Zn2GeS4(101) surface (I-4) / r²SCAN (remark: may be polar) / γ_surf 0.65 J m-2
C4N4S3(10-1) surface (P21/m) / r2SCAN+rVV10 / γ_surf 0.14 J m-2
Tl3HoS3(10-1) surface (P21/m) / r2SCAN+rVV10 / γ_surf 0.30 J m-2
Na3AlAs2(121) surface (Ibam) / r²SCAN / γ_surf 0.41 J m-2
Li2BiTe3(010) surface (P-1) / r²SCAN / γ_surf 0.25 J m-2
CaGe(010) surface (Cmcm) / r²SCAN / γ_surf 0.53 J m-2
Ag2SiS3(10-1) surface (P21/c) / r²SCAN (remark: perhaps lowered by a distortion) / γ_surf 0.30 J m-2
CsLiSO3·2H2O(20-1) surface (Cm) / r2SCAN+rVV10 / γ_surf 0.44 J m-2